Crystal & Space group & System & Theory & Remark & Result \\
\hline
MnIrCoAl & P4/nmm & - & GGA-PBEsol & - & total magnetic moment per atom 1.03 Bohr magnetons per atom \\
SnTiSe4 & P-42c & - & r²SCAN & - & electronic density of states near the Fermi level (within about 0.4 eV) 0.166 states/eV per atom \\
α-UCdO4 & - & - & DD-RSH-CAM & - & calculated electronic band gap 4.52 eV \\
MgIn2SnAs4 & P1 & - & PET-MAD-S 1.6 (machine-learned potential) & - & volume 28.1 Å³ per atom \\
AgNa2Cl3 & P-3m1 & - & GGA-PBEsol & - & formation enthalpy -1.36 eV atom⁻¹ \\
C38H40Cl6N6O2S2 & P-1 & under 2 GPa & rVV10 & - & hole conductivity effective mass (directional harmonic mean) 0.841 m_e \\
Ba4SbO6 & R-3c & - & r²SCAN & - & volume 18.7 Å³ per atom \\
Pb4CdS5 & R-3m & - & GGA-PBEsol & - & volume 24.4 Å³ per atom \\
Ag2ScSbSe4 & Cmme & - & GGA-PBEsol & - & electronic density of states near the Fermi level (within about 0.4 eV) 0.160 states/eV per atom \\
Hf2V2SiGe & I4mm & - & PET-OMat-S (machine-learned potential) & - & volume 16.3 Å³ per atom \\
MgGeO3 & R32 & - & GGA-PBEsol & doubtful & hole conductivity effective mass (directional harmonic mean) 2.498 m_e \\
Zn6STe5 & P3m1 & - & PET-OMat-S (machine-learned potential) & - & lowest optical-branch frequency at the BZ center (negative for an imaginary mode) 24.88 1/cm \\